[DFT (LDA)] Sc4S4TeSe in C2/m (remark: doubtful: it includes the strain energy of another functional's geometry): formation energy = -1.84 eV per atom
[DFT (r2SCAN)] Li2MgZnAs2 in P-4m2, 2 + 2 superlattice: formation energy = -0.77 eV per atom
[rev-vdW-DF2] Pb3MgGeTe5 in R3m (remark: doubtful: the cell isn't fully relaxed): formation energy = -0.46 eV per atom
[DFT-PBEsol] KLiGeF6 in P312: formation energy = -2.78 eV per atom
[OFR2] rhombohedral Na2KAs in R3m: formation energy = -0.40 eV per atom
[BLYP] hexagonal TiNbSi in P-62m: formation energy = -0.52 eV per atom
[AM05] tetragonal Ga3RhBa in I4mm (remark: doubtful: it includes the strain energy of another functional's geometry): formation energy = -0.48 eV per atom
[DFT-PBEsol] Mg4Pd3In in P4/mmm: formation energy = -0.55 eV per atom